Simulation summary

CH3NC(CH3)NCH2 adsorbed on Ru(10-15) precovered with 23.6 B per nm², 1.35 nm² cell by rev-vdW-DF2 (remark: this method missed its lab check on clean surfaces; the surface itself rearranges; the search may have missed a lower arrangement of the layer) -> adsorption energy (negative values indicate binding) -5.23 eV, adsorption energy difference from the bare surface (positive if weaker) -1.49 eV
BCl3/a-HfO2, clean amorphous surface, intact molecule, surface coverage 0.84 nm^-2 by r2SCAN+rVV10 (remark: not checked against measurements; one small patch, and a learned potential made the glass; at best metastable, as a reacted form is lower in r2SCAN+rVV10) -> E_ads (negative for stable adsorption) -2.30 eV
HCOOH(ads) on N(CH3)2-precovered Mo(110) with a N(CH3)2 areal density of 2.7 × 10^14 cm⁻², 1.12 nm² surface supercell by r2SCAN+rVV10//rev-vdW-DF2 (remark: the same calculation in rev-vdW-DF2 missed its lab check on clean surfaces) -> adsorption energy (negative values indicate binding) -1.82 eV, adsorption energy difference from the bare surface (positive if weaker) 0.11 eV
adsorbed atomic nitrogen on the pristine β-Si3N4(10-10) surface, adsorbate surface density 0.76 × 10¹⁸ m⁻² by r2SCAN+rVV10 (remark: not checked against measurements; a bond of the surface opens) -> E_ads (negative for stable adsorption) -4.20 eV, adsorption energy E_ads, with ½ E(N2) as the adsorbate reference 0.59 eV
Al(CH3CH(CH2)CH3)2Cl on Al-terminated NiAl(100) by optB88-vdW//rev-vdW-DF2 (remark: the same calculation in rev-vdW-DF2 missed its lab check) -> adsorption energy (negative values indicate binding) -2.41 eV, energy of formation from Al(s), CH4(g), HCl(g) and H2(g) 1.36 eV
Ru(chd)(CO)3 adsorbed on Al-terminated RuAl(100) precovered with 16.1 H per nm², 1.61 nm² cell, chd: 1,3-cyclohexadiene by RPBE//rev-vdW-DF2 (remark: the same calculation in rev-vdW-DF2 missed its lab check on clean surfaces) -> adsorption energy (negative values indicate binding) 0.00 eV, adsorption energy difference from the bare surface (positive if weaker) -0.28 eV
SiH2(NHtBu)2 adsorbed on hydroxylated β-Ga2O3(010), with 5.8 terminal OH and 5.8 bridging OH per nm², coverage 0.49 per nm², intact by HSE06-D3//r2SCAN+rVV10 (remark: not checked against measurements) -> E_ads (negative for stable adsorption) -1.17 eV
Co/Si-terminated CoSi2(110) with adsorbed CoH(PF3)4 by RPBE//rev-vdW-DF2 (remark: the same calculation in rev-vdW-DF2 missed its lab check) -> adsorption energy (negative values indicate binding) 0.27 eV, energy of formation from Co(s), HF(g), PH3(g) and H2(g) -5.22 eV
CoCp(CO)2 adsorbed on bare Pd(111), coverage 0.95 per nm², intact by vdW-DF2 (remark: the same calculation in r2SCAN+rVV10 missed its lab check) -> E_ads (negative for stable adsorption) -1.56 eV
ZrCl4 adsorbed on germanium (100)-(2×1) with one SH and one H on every dimer, the SH groups lined up on the same side of the row, intact molecule, surface coverage 0.78 nm^-2 by ωB97M-V//r2SCAN+rVV10 (remark: not checked against measurements) -> E_ads (negative for stable adsorption) -1.06 eV
OH adsorbed on the bare (110) facet of Cu, intact molecule, surface coverage 0.93 nm^-2 by RPBE (remark: the same calculation in r2SCAN+rVV10 missed its lab check) -> E_ads (negative for stable adsorption) -2.99 eV
ZnEt2 adsorbed on bare α-Al2O3(1-102), coverage 0.82 per nm², intact by ωB97M-V//r2SCAN+rVV10 (remark: not checked against measurements) -> E_ads (negative for stable adsorption) -1.72 eV
CH3CCH* on Rh(100) by optB88-vdW//rev-vdW-DF2 (remark: the same calculation in rev-vdW-DF2 missed its lab check) -> adsorption energy (negative values indicate binding) -3.17 eV, ΔE_form (ref. CH4(g) and H2(g)) 1.59 eV
RuCp2 adsorbed on hydroxylated monoclinic ZrO2(-111), with 2.3 terminal OH, 2.3 bridging OH and 2.3 H2O per nm², intact molecule, surface coverage 0.75 nm^-2 by RPBE-D3//r2SCAN+rVV10 (remark: not checked against measurements) -> E_ads (negative for stable adsorption) -0.81 eV
atomic Cl adsorbed on Si-terminated C54-TiSi2(111) precovered with 3.9 (Cp) per nm², 1.82 nm² surface supercell by r2SCAN+rVV10//rev-vdW-DF2 (remark: the same calculation in rev-vdW-DF2 missed its lab check on clean surfaces; the surface itself rearranges; the layer has a lower arrangement that the search missed) -> adsorption energy (negative values indicate binding) -3.33 eV
nitrogen atom adsorbed on the clean (110) facet of GaSb, adsorbate surface density 0.63 × 10¹⁸ m⁻² by ωB97M-V//r2SCAN+rVV10 (remark: the same calculation in r2SCAN+rVV10 missed its lab check; a bond of the surface opens) -> E_ads (negative for stable adsorption) -3.34 eV, adsorption energy E_ads, with ½ E(N2) as the adsorbate reference 1.66 eV
AsH3 on an initially clean (10-10) surface of GaN, intact molecule, surface coverage 1.01 nm^-2 by RPBE-D3//r2SCAN+rVV10 (remark: not checked against measurements) -> E_ads (negative for stable adsorption) -0.76 eV
Si2H6–NiSi(010) adsorption system (nickel/silicon surface termination, Miller indices in the b < a < c setting) by r2SCAN+rVV10//rev-vdW-DF2 (remark: the same calculation in rev-vdW-DF2 missed its lab check; an adsorbate has partly split) -> adsorption energy (negative values indicate binding) -1.78 eV, ΔE_form (ref. SiH4(g) and H2(g)) -1.66 eV
SF6 adsorbed on fluorinated rutile SnO2(110), with 4.7 terminal F and 4.7 bridging F per nm², coverage 0.78 per nm², intact by r2SCAN+rVV10 (remark: not checked against measurements; depends on the slab's thickness) -> E_ads (negative for stable adsorption) -0.31 eV
SiH2(NHtBu)2 adsorbed on bare wurtzite ZnO(10-10), coverage 0.54 per nm², intact by RPBE-D3//r2SCAN+rVV10 (remark: not checked against measurements; at best metastable, as a reacted form is lower in r2SCAN+rVV10) -> E_ads (negative for stable adsorption) -3.08 eV
HBr adsorbed on AlN(10-10) carrying a single NH2 on every top-layer Al and a single H on every top-layer N, intact molecule, surface coverage 1.08 nm^-2 by rev-vdW-DF2//r2SCAN+rVV10 (remark: not checked against measurements; at best metastable, as a reacted form is lower in r2SCAN+rVV10) -> E_ads (negative for stable adsorption) -0.21 eV
H2O2 adsorbed on Ir(111) precovered with 2.9 CH2CHCH2 per nm², 1.03 nm² cell by RPBE//rev-vdW-DF2 (remark: the same calculation in rev-vdW-DF2 missed its lab check on clean surfaces) -> adsorption energy (negative values indicate binding) 0.09 eV
TaBr5 adsorbed on Ta-precovered (17.7 nm⁻²) Si-terminated TaSi2(10-12), 1.53 nm² surface supercell by RPBE//rev-vdW-DF2 (remark: the same calculation in rev-vdW-DF2 missed its lab check on clean surfaces; the surface itself rearranges; an adsorbed state may be short-lived; it may split as it lands; the layer has a lower arrangement that the search missed) -> adsorption energy (negative values indicate binding) -4.81 eV
SiH2I2 adsorbed on Co/Si-terminated CoSi(100) precovered with 5.1 I per nm², 1.17 nm² cell by RPBE//rev-vdW-DF2 (remark: the same calculation in rev-vdW-DF2 missed its lab check on clean surfaces; it may split as it lands; the search may have missed a lower arrangement of the layer) -> adsorption energy (negative values indicate binding) 0.24 eV
Mo(CO)6 adsorbed on Si-terminated tetragonal MoSi2(112) precovered with 6.1 Cl per nm², 1.65 nm² cell by RPBE//rev-vdW-DF2 (remark: the same calculation in rev-vdW-DF2 missed its lab check on clean surfaces; the surface itself rearranges; the search may have missed a lower arrangement of the layer; may include a further rebuilding of the surface) -> adsorption energy (negative values indicate binding) 0.32 eV
dicobalt hexacarbonyl tert-butylacetylene adsorbed on bare InP(110), intact molecule, surface coverage 0.68 nm^-2 by HSE06-D3//r2SCAN+rVV10 (remark: the same calculation in r2SCAN+rVV10 missed its lab check) -> E_ads (negative for stable adsorption) -1.02 eV
adsorption of CH4 on GaAs(100)-(2×2) with As–As dimers, each bonded to one H, intact molecule, surface coverage 0.78 nm^-2 by r2SCAN+rVV10 (remark: not checked against measurements) -> E_ads (negative for stable adsorption) -0.16 eV
Ga(CH3)3 adsorbed on the clean ZrN(100) surface, intact molecule, surface coverage 0.73 nm^-2 by r2SCAN+rVV10 (remark: this method missed its lab check) -> E_ads (negative for stable adsorption) -1.97 eV
Si3H8 adsorbed on the Si-terminated (10-12) face of NbSi2 after preadsorption of 7.8 CH3O species per nm², 1.53 nm² surface supercell by r2SCAN+rVV10//rev-vdW-DF2 (remark: the same calculation in rev-vdW-DF2 missed its lab check on clean surfaces; the surface itself rearranges; an adsorbed state may be short-lived; it may split as it lands) -> adsorption energy (negative values indicate binding) -0.36 eV
SiH3N(CH3)2 on tetragonal WSi2(112), Si-terminated, precovered with CH3 (4.8 nm⁻²), 1.24 nm² surface supercell by rev-vdW-DF2 (remark: this method missed its lab check on clean surfaces) -> adsorption energy (negative values indicate binding) -0.31 eV
pyridine adsorbed on fluorinated bixbyite Y2O3(111), with 9.3 F per nm², intact molecule, surface coverage 0.52 nm^-2 by r2SCAN+rVV10 (remark: not checked against measurements; one of several forms of this termination) -> E_ads (negative for stable adsorption) -1.13 eV
TiBr4 adsorbed on Al-terminated γ-TiAl(110) precovered with 8.8 CH3 per nm², 1.37 nm² surface supercell by rev-vdW-DF2 (remark: this method missed its lab check on clean surfaces; the surface itself rearranges; the layer rearranges into a lower form than its reference; the search may have missed a lower arrangement of the layer; may include a further rebuilding of the surface; the layer is metastable) -> adsorption energy (negative values indicate binding) -0.64 eV